Simulation summary

| compound | system | functional | remark | result |
|---|---|---|---|---|
| amorphous InGaZnO4 | reaction Ga-O + HCl → Ga-Cl + H-O of one molecule with one Ga-O bond, lowest found in a search over such bonds | rev-vdW-DF2 on r2SCAN+rVV10 geometries | the same calculation in r2SCAN+rVV10 missed its lab check on reaction energies; a learned potential made the glass; the search is unsure in glasses with a metal; includes a lasting rearrangement of the glass | energy change on reaction, starting from the free gas and the gas-free glass (negative when favoured) -1.19 eV |
| reaction CuI* + H* → Cu* + HI* on Al-terminated θ-CuAl2(001) precovered with 19.2 H per nm² | 1.46 nm² of surface per periodic cell | r2SCAN+rVV10//rev-vdW-DF2 | this method puts whole depositions too far uphill; the surface itself rearranges | reaction energy at infinite separation of the adsorbed species 1.41 eV |
| reaction CH3CH2I* → C2H5* + I* on Ru(0001) precovered with 0.6 p-cymene per nm² | 1.59 nm² cell, cymene: p-cymene | rev-vdW-DF2 | not checked against measurements | reaction energy at infinite separation of the adsorbed species -1.53 eV |
| hydrogen-passivated germanium (001) surface with 2×1 periodicity | reaction Cl(g) + H* → HCl(g) (abstraction by a radical) at a surface Ge atom, cell cross-section 2.56 nm² parallel to the surface | rev-vdW-DF2//r2SCAN+rVV10 | not checked against measurements; the path is probably at a poor site | reaction energy with both reactants and products at infinite separation -1.54 eV; reaction energy excluding product desorption (separated reactants to adsorbed products) -1.76 eV; desorption energy E_des (gaseous product) 0.21 eV |
| reaction Rh(CH2CHCHCH2)(Cp)* + O* → Rh(cyclo[CCHCHCHCH])(CH2CHCHCH2)* + OH* on Rh(100) | - | optB88-vdW//rev-vdW-DF2 | this method puts whole depositions too far uphill; an adsorbate's ring lies on the surface, and has nearly left its metal | reaction energy at infinite separation of the adsorbed species -0.76 eV |
| reaction AlH2(Me-amd)* → AlH(Me-amd)* + H* on Al-terminated Ni2Al3(10-11) | Me-amd: N,N'-dimethylacetamidinate | optB88-vdW//rev-vdW-DF2 | this method puts whole depositions too far uphill | reaction energy at infinite separation of the adsorbed species -0.02 eV |
| otherwise Cl-passivated Ge(001)-2×1 surface | reaction Br* + H* → HBr(g) (recombinative desorption) at the two atoms of one dimer (Ge-Br and Ge-H), cell cross-section 2.56 nm² parallel to the surface | r2SCAN+rVV10 | not checked against measurements | net reaction energy to the desorbed, separated products 2.16 eV; reaction energy ΔE before by-product desorption, products adsorbed 1.54 eV; desorption energy E_des (gaseous product) 0.61 eV |
| SiF3CH3* dissociation to CH3* and SiF3* on the mixed Ni/Si termination of NiSi(010) (b < a < c setting) | - | RPBE//rev-vdW-DF2 | not checked against measurements | reaction energy at infinite separation of the adsorbed species -0.29 eV |